{"formula": "the reaction MoO2Br2* → MoO2Br* + Br* on Mo(321) precovered with 16.2 B per nm²", "case": "1.11 nm² cell", "xc": "r2SCAN+rVV10//rev-vdW-DF2", "remark": "the same calculation in rev-vdW-DF2 missed its lab check on clean surfaces' barriers; the search may have missed a lower arrangement of the layer; the clean surface's value is doubtful", "energy of the transition state less that on the clean surface, both relative to the gas [eV]": 3.72}
{"formula": "the reactant complex of the gas-phase ligand exchange RhHCl2 + SiH4 → RhH2Cl + SiH3Cl", "case": "triplet", "xc": "PBE0-D3(BJ)//ωB97X-D3(BJ)", "remark": "not checked against measurements", "enthalpy at 298 K relative to the separated reactants [kJ/mol]": -37.3}
{"formula": "IrSi", "sg": "Pnma", "case": "Pt on Si's site", "xc": "optB86b-vdW on r2SCAN geometries", "remark": "not checked against measurements", "solution energy (against bulk Pt and bulk Si) [eV]": 2.83}
{"formula": "cubic diamond (C)", "case": "substitutional Ru, charge +1, 1 unpaired electron", "xc": "r2SCAN meta-GGA", "remark": "rough, as its electronic state depends on the k-points; sensitive to a small gap between the defect's levels", "stretching force constant between Ru and C (the 4 nearest C) [eV/Å²]": 30.1}
{"formula": "4H-SiC", "case": "Sc-on-Si substitution next to a P-on-Si substitution, 4H polytype, charge +1, spin 1/2, on the quasi-cubic site of Si and the quasi-cubic site of Si, about C1 symmetry, nucleus: Sc with 5 C at 2.09 to 2.93 Å, part of the defect, 2.15 Å from the atom with the most spin", "xc": "r2SCAN on HSE06 geometries", "remark": "transition-metal guests' couplings missed their lab check; rough, as it's sensitive to the k-mesh", "isotropic ⁴⁵Sc hyperfine coupling a [MHz]": 38.2, "axial ⁴⁵Sc hyperfine coupling b (A∥ = a + 2b) [MHz]": 30.1}
{"formula": "near-interface S vacancy complexed with 2 F atoms at a-HfO2/monolayer MoS2", "case": "1.5 Å into the monolayer MoS2 from interface 1", "xc": "r2SCAN+rVV10", "remark": "one site in one model; a nearby site is lower; a lower state of another sort isn't counted; a broken-symmetry spin state; not checked against measurements", "binding energy (positive if bound) relative to 2 free F atoms (charge -1 before and after) [eV]": 9.13, "binding energy (positive if bound) relative to 2 free F atoms (Fermi level at the CBM of monolayer MoS2) [eV]": 9.13}
{"formula": "amorphous In-Zn oxide (In:Zn = 5:1)", "case": "In atom (bonded to 4 O; to 5 O without the defect; 3.26 Å from the defect) at interstitial H (charge -1; as a hydroxyl; nearest metals In at 2.7 Å, In at 2.7 Å, In at 2.9 Å, In at 3.3 Å and In at 3.3 Å)", "xc": "r2SCAN meta-GGA", "remark": "such values missed their lab check, which had only other elements; a learned potential made the glass; metals trap two of the electrons, and in HSE06 such forms are almost never as stable as charge +1; includes a lasting rearrangement of the glass", "quadrupole coupling C_Q of ¹¹⁵In [MHz]": -245, "field-gradient asymmetry η": 0.88}
{"formula": "the reaction dmap* → CH3N(CH3)CH2C(CH3)O* + H* on Al/Cu-terminated η2-CuAl(001) (axes b < c < a)", "case": "dmap: 1-dimethylamino-2-propoxide", "xc": "optB88-vdW//rev-vdW-DF2", "remark": "not checked against measurements", "reaction energy (each species adsorbed separately) [eV]": 0.18}
{"formula": "gas-phase abstraction NbH3Cp2 + Cl → NbH2Cp2 + HCl", "xc": "collision theory for hard spheres 5 Å across", "remark": "not checked against measurements; no saddle was found, and the real rate may be far lower; the pair may lose H2 instead", "log10 of an upper bound on the rate constant in cm³ molecule⁻¹ s⁻¹ (100 °C, high-pressure limit)": -9.4, "log10 of an upper bound on the rate constant in cm³ molecule⁻¹ s⁻¹ (200 °C, high-pressure limit)": -9.3, "log10 of an upper bound on the rate constant in cm³ molecule⁻¹ s⁻¹ (300 °C, high-pressure limit)": -9.3, "log10 of an upper bound on the rate constant in cm³ molecule⁻¹ s⁻¹ (400 °C, high-pressure limit)": -9.3}
{"formula": "surface reaction SiCl4* → SiCl3* + Cl* on the silicon-terminated (111) face of C54-phase TiSi2 at an initial CH3 coverage of 8.8 per nm²", "case": "1.36 nm² cell", "xc": "harmonic transition-state theory on r2SCAN+rVV10//rev-vdW-DF2", "remark": "the same calculation in rev-vdW-DF2 missed its lab check on clean surfaces' barriers; the surface itself rearranges; may include a further rebuilding of the surface; the barrier may be too low, as DFT didn't follow the whole path; may be too fast, as any rise to the separated fragments isn't counted", "log10 of the forward rate constant in s⁻¹ (200 °C)": -6.4, "log10 of the forward rate constant in s⁻¹ (300 °C)": -3.0, "log10 of the forward rate constant in s⁻¹ (400 °C)": -0.7, "log10 of the reaction probability per collision from the gas (300 °C, if the layer doesn't block it)": -15.9}
{"formula": "otherwise H-covered Si(110)", "case": "band of the bend of GeH bonded to Ge and two Si (mixed with the wag of AsH2 bonded to Ge; 2 modes per cell) at the reacting site after the step AsH3(g) → AsH2* + H* (at two bonded surface atoms (bare Ge and bare Ge)), 1.3 nm² cell", "xc": "DFT (PBEsol)", "remark": "not checked against measurements; the product may have lower forms; rough, from few k-points", "infrared intensity (per cell, summed over both in-plane directions) [km/mol]": 380}
{"formula": "A-La2O3", "case": "interstitial O next to an Al-on-La substitution, charge -2, atom: O with 6 La at 2.44 to 2.76 Å and 8 O at 2.62 to 3.12 Å, part of the defect", "xc": "HSE06 ΔSCF on r2SCAN geometries", "remark": "such values missed their lab check", "core-level O 1s binding-energy shift (relative to the mean over O's sites in the perfect crystal) [eV]": -1.09}